formula; functional; remark; log10 of the reverse rate constant in s⁻¹ at 300 °C, per site at unit coverages
loss of the (CH₃)₃CN ligand from Mo((CH₃)₃CN)* to the Mo(110) surface, leaving Mo*; harmonic transition-state theory on optB88-vdW//rev-vdW-DF2; "the same calculation in rev-vdW-DF2 missed its lab check on barriers; the saddle has no imaginary mode on a rigid slab; the barrier may be far too high, as the path may not begin at the reactant's lowest pose"; 5.8